{"compound": "MoCp2H2/O3 thermal ALD process for Mo on Mo(110)", "system": "doses: 10 Pa for 2 s then 100 Pa for 10 s, with 5 s purges", "method": "a mean-field microkinetic model on rev-vdW-DF2 (worse than guessing on published processes)", "remark": "this model missed its lab check; the model has no sink for the precursor's carbon, so any that stays limits growth; saturation is unsure, as dense layers rebuild the surface; self-limited growth, with solid MoO2 favoured", "net Mo deposition per ALD cycle at 200 °C [atoms/nm²]": 1.7, "net Mo deposition per ALD cycle at 300 °C [atoms/nm²]": 1.6}